DFT results

2H-WS₂, +1.12% shear strain between [11-20] and [0001]
functional: rVV10
lowest ω_opt(Γ) (< 0 if imaginary): 23.68 1/cm